ωB97M-V/SMD//B3LYP-D4 run on Si–N scission of a water-solvated silicon nitride cluster (SiF3-N(SiH3)2) by H3PO4 in combination with the H3O⁺ cation, associative mechanism, 3 additional explicit waters, preformed etchant complex at 1 mol/L (remark: this method missed its lab check; ωB97M-V's Si-N barriers are far below those from measured etch rates) finished: gas-phase electronic part of the Gibbs energy barrier at 25 °C = -11.4 kJ/mol, continuum solvation part of the Gibbs energy barrier at 25 °C = -9.5 kJ/mol, zero-point part of the Gibbs energy barrier at 25 °C = -3.2 kJ/mol, thermal enthalpy part of the Gibbs energy barrier at 25 °C = -0.8 kJ/mol, entropic (-TΔS) part of the Gibbs energy barrier at 25 °C = 60.4 kJ/mol
PBEsol ΔSCF on r2SCAN+rVV10 geometries run on adsorbate-free Ru (0001) facet, Cl atom (bonded to 3 Ru of the surface) of reacted AlCl3 (split into AlCl2 (on Ru) and Cl (on Ru)), adsorbate coverage of 0.99 per nm² (remark: not checked against measurements; other products may be lower) finished: core-level Cl 2p3/2 binding-energy shift (relative to Cl bonded to Al in gaseous AlCl3, after adding the adsorbate-free surface's work function) = -2.34 eV
PBEsol on r2SCAN geometries run on (100)-oriented Si0.5Ge0.5 (2×1 surface reconstruction, termination of 1 Cl/dimer atom), one impact of a neutral 25 eV Ar atom, incident along the normal, on a line that passes 1.58 Å from Cl 1.9 Å above the top and 1.82 Å from Si 2.5 Å below the top, slab at 0 K, at the moment of the greatest force on the projectile (remark: not checked against measurements; one trajectory, not a mean) finished: potential energy (relative to the slab at rest and the projectile far away) = 5.57 eV
LAK on r2SCAN geometries run on a-InGaZnO4 (cooling rate 270 K/ps), O atom (neighbours Zn at 1.89 Å (which has 4 O), Zn at 1.90 Å (4 O), In at 2.06 Å (5 O); 2.43 Å from the defect) at interstitial H (charge 0; as H on metal; nearest metals Zn at 1.8 Å, In at 2.1 Å, In at 2.7 Å, Ga at 3.2 Å and In at 3.5 Å) (remark: a learned potential made the glass; the structure isn't a minimum in HSE06; this form is never the stable one in HSE06) finished: isotropic ¹⁷O hyperfine coupling = -35.9 MHz, principal ¹⁷O hyperfine value (smallest in size) = -13.3 MHz, principal ¹⁷O hyperfine value (middle in size) = -13.4 MHz, principal ¹⁷O hyperfine value (largest in size) = -80.9 MHz
ωB97M-V//ωB97X-D3(BJ) run on product complex of the gas-phase silylation Ir(C2H4)2Cp + SiH4 → Ir(C2H4)2(SiH3) + CpH, 2S+1 = 1 (remark: not checked against measurements) finished: enthalpy at 298 K relative to the separated reactants = -23.6 kJ/mol
harmonic transition-state theory on optB88-vdW//rev-vdW-DF2 run on the reaction MoF5* + Zn* → MoF4* + ZnF* on Mo(110) (remark: the same calculation in rev-vdW-DF2 missed its lab check on barriers; only an estimate, as no saddle converged) finished: log10 of the forward rate constant in s⁻¹ (200 °C, per site at unit coverages) = 9.2, log10 of the forward rate constant in s⁻¹ (300 °C, per site at unit coverages) = 9.7, log10 of the forward rate constant in s⁻¹ (400 °C, per site at unit coverages) = 10.2, log10 of the backward rate constant in s⁻¹ (300 °C, per site at unit coverages) = 6.4
PBE0-D3(BJ) on r2SCAN+rVV10 geometries run on glassy Hf2Si2O5N2, reaction Si-N + NH3 → Si-NH2 + H-N of one molecule with one Si-N bond, attack at Si bearing 2 O and 2 N, one 1.72 Å bond chosen as representative, leaving N attached to 3 Si with its other bonds 109° and 128° from it (remark: a learned potential made the glass; the attacked bond doesn't fully break) finished: calculated gap of the cell at Γ (at the transition state) = 5.09 eV, calculated gap of the cell at Γ (in the product) = 5.07 eV
r2SCAN-D4//ωB97X-D3(BJ) run on gas-phase dissociative ionization e⁻ + ZrCp → Zr⁺ + Cp + 2 e⁻ (remark: not checked against measurements; a ground state's spin is unsure; an atom's spin-orbit lowering may be too small) finished: thermochemical threshold energy at 0 K = 10.65 eV
r2SCAN-D4//rev-vdW-DF2 run on solid Hf(C17H33N2Si2)(Me) (C17H33N2Si2 has SMILES CC(C)(C)[N-][Si](C)(C)c1cc[c-]([Si](C)(C)[N-]C(C)(C)C)c1), hypothetical molecular crystal, P21/c, primitive cell containing 4 f.u., structure prototype: the Zr analog (remark: the same calculation in rev-vdW-DF2 missed its lab check on differences between like compounds) finished: static sublimation energy (no vibrations) = 105.8 kJ/mol, sublimation enthalpy at 298 K (estimated as the static energy minus 2RT) = 100.9 kJ/mol, D4 dispersion part of the static sublimation energy = 78.4 kJ/mol
rev-vdW-DF2 on r2SCAN+rVV10 geometries run on one Cr atom on free-standing monolayer 1T-PtSe2 with two Se vacancies, one in each face and as close as they can be (remark: the same calculation in r2SCAN+rVV10 missed its lab check; a lower state that displaces an atom of the sheet isn't counted) finished: binding energy (at its deepest site, against the free atom, positive if bound) = 3.56 eV, energy relative to an adatom on the pristine sheet (at its deepest site) = -1.92 eV
r²SCAN run on 4H-SiC, pair made of N substituting for C and an interstitial N atom, 4H polytype, charge 0, Cs symmetry, local vibrational mode: the 4th highest of 5, in a phonon gap (remark: its lab check passed, but had no case like this) finished: harmonic wavenumber = 669 cm-1, harmonic wavenumber (¹⁵N in place of ¹⁴N at both of the defect's N) = 663 cm-1
scalar-relativistic r2SCAN run on an isolated pair of neutral Li and Kr atoms, lowest electronic state found, the interaction energy over the bare nuclei's repulsion (remark: not checked against measurements) finished: screening function (0.35 Å apart) = 0.152, screening function (0.4 Å apart) = 0.129, screening function (0.45 Å apart) = 0.108, screening function (0.5 Å apart) = 0.0903, screening function (0.6 Å apart) = 0.0638, screening function (0.7 Å apart) = 0.0469
ωB97M-V//r2SCAN+rVV10 run on amorphous Si3N4 with 4.3 NH2 and 4.3 NH per nm², dichlorobis(cyclopentadienyl)hafnium adsorbed, 1.16 nm² cell (remark: not checked against measurements; one patch of a glass that a learned potential made; the reference surface relaxed to a lower form; the slab has a lower form) finished: molecular adsorption energy (negative if bound) = -1.09 eV
ωB97M-V//PBE0-D3(BJ) run on the gas-phase reaction Nb(OH)5 → Nb(OH)4 + OH (remark: not checked against measurements) finished: bond dissociation enthalpy at 298 K = 401.2 kJ/mol, Gibbs energy of reaction at 298 K and 1 bar = 355 kJ/mol, Gibbs energy of reaction at 500 K and 1 bar = 322 kJ/mol, Gibbs energy of reaction at 700 K and 1 bar = 289 kJ/mol
r2SCAN-D4//ωB97X-D3(BJ) run on the gas-phase dissociative ionization e⁻ + AlMe2(nPr) → AlMe(nPr)⁺ + CH3 + 2 e⁻ (remark: not checked against measurements) finished: thermochemical threshold energy at 0 K = 9.22 eV
HSE06 on r2SCAN geometries run on amorphous In-Ga-Zn oxide (In:Ga:Zn = 1:2:1), In atom (bonded to 6 O at 2.08 to 2.37 Å), defect-free, quenched sample 1 (remark: such values missed their lab check, which had only other elements; a learned potential made the glass) finished: quadrupole coupling C_Q of ¹¹⁵In = 241 MHz
HSE06 run on substitutional nitrogen impurity (N_O) in an amorphous oxide of In and Ga in the atomic ratio 3:1, in place of an O atom that had three In neighbors at 2.14, 2.19 and 2.28 Å, Fermi level at the bottom of the conduction band, with 1/2 N2 and 1/2 O2 as references (remark: a learned potential made the glass; not checked against measurements, and a related check on crystals missed; one site in one model) finished: formation energy (charge +1) = 4.76 eV, formation energy (charge -1) = 4.20 eV
scalar-relativistic r2SCAN run on free pair of neutral yttrium and palladium atoms, lowest-energy electronic solution found, interaction potential in units of the bare nucleus–nucleus Coulomb energy (remark: not checked against measurements) finished: screening function (2.2 Å apart) = -0.000290
r2SCAN+rVV10 run on wurtzite GaN with Zn on 4.17% of the cation sites and Ta on 2.08% of the cation sites, stress-free, one quasi-random Ga45Zn2TaN48 cell finished: effective coordination number of N = 4.0, mean bond length of N = 1.947 Å
PBEsol on HSE06 geometries run on α-Al2O3, native O interstitial, charge +1, spin 1/2, about C1 symmetry, nucleus: O with 4 Al at 1.85 to 2.06 Å, 2.2 Å from the atom with the most spin finished: isotropic ¹⁷O hyperfine coupling a = -21.0 MHz, axial ¹⁷O hyperfine coupling b (A∥ = a + 2b) = -26.3 MHz, quadrupole coupling eQVzz/h of ¹⁷O = 0.88 MHz, net spin on the atom (in its Voronoi cell) = 0.160 electrons
r2SCAN+rVV10 run on polar orthorhombic (Pca21) Hf0.5Zr0.5O2 with Ti on 6.25% of the cation sites, (001) film at +1% biaxial strain, one quasi-random Hf15Zr15Ti2O64 cell (remark: not checked against measurements) finished: mean static permittivity (at fixed strain) = 26.4, static permittivity normal to the film (at fixed strain) = 27.9, mean optical permittivity = 5.00, static permittivity along the long axis a (at fixed strain) = 22.1, static permittivity along b (at fixed strain) = 29.2, static permittivity along the polar axis c (at fixed strain) = 27.9
LAK ΔSCF on r2SCAN geometries run on non-crystalline Ga2O3, O atom (of a hydroxyl; neighbours Ga at 1.90 Å (which has 4 O), Ga at 2.15 Å (5 O); H at 0.970 Å; 0.97 Å from the defect) at interstitial H (charge +1; as a hydroxyl; nearest metals Ga at 2.4 Å, Ga at 2.6 Å, Ga at 2.6 Å, Ga at 3.1 Å and Ga at 3.4 Å) (remark: a learned potential made the glass; includes a lasting rearrangement of the glass; without the cell's charged background, about 0.2 eV higher per unit of positive charge) finished: core-level O 1s binding-energy shift (relative to its element's mean in the defect-free film) = 1.92 eV
r2SCAN+rVV10 with HSE06 band edges run on Te-I, interstitial Zn atom, under the most favourable growth conditions for the dopant, Δμ_Zn = -1.07 eV relative to the elemental phase (remark: an unsure finite-size correction; a lower state may be missing; not checked against measurements) finished: formation energy with Fermi level at valence band top (charge +2) = 1.02 eV, formation energy with Fermi level at valence band top (charge +1) = 1.51 eV, formation energy with Fermi level at valence band top (charge 0) = 1.83 eV, formation energy with Fermi level in mid gap = 1.63 eV
HSE06 run on CuAu-type In0.5Ga0.5As, Ga antisite on the As site, total magnetization (μB): 0 for q = 0, 1 for q = -1 (remark: such values missed their lab check) finished: relaxation energy (charge 0, from the geometry of charge -1) = 0.21 eV, Huang Rhys factor (charge 0, from the geometry of charge -1) = 23, effective phonon energy (charge 0, along the 0/-1 configuration coordinate) = 9 meV, relaxation energy (charge -1, from the geometry of charge 0) = 0.26 eV, Huang Rhys factor (charge -1, from the geometry of charge 0) = 25, effective phonon energy (charge -1, along the 0/-1 configuration coordinate) = 10 meV